According to r2SCAN+rVV10, neodymium oxybromide in #129 has a formation energy per atom of -3.21 eV/atom. At the r2SCAN meta-GGA level, NaTl2GaF6 in #225 (remark: without LO-TO splitting) shows an ω_max(Γ) of 524 cm-1. At the HSE06 hybrid DFT level, Ba2ZnF6 in #139 shows a calculated bandgap energy of 7.34 eV. According to DFT (PBEsol), LiC in #63 has an Allen–Dynes logarithmic average frequency of 54.1 meV, a λ_L (clean limit) of 38 nm, a clean-limit coherence length of 89 nm, a superconducting gap variation over the Fermi surface of 81 % and a λ × mean-squared phonon energy of 2340 meV².